First-principles data

NiIn2 [Fm-3m] | GGA-PBEsol | density of states within about 0.2 eV of the Fermi level: 0.439 states/eV per atom | mean Fermi velocity: 9.745 10⁵ m/s
Ca2GeSi [Amm2] | r²SCAN | density of states within about 0.2 eV of the Fermi level: 0.376 states/eV per atom | mean Fermi velocity: 3.712 10⁵ m/s | Drude plasma energy (mean over directions): 2.760 eV | resistivity times mean free path, ρλ (mean over directions): 31.72 10⁻¹⁶ Ω m²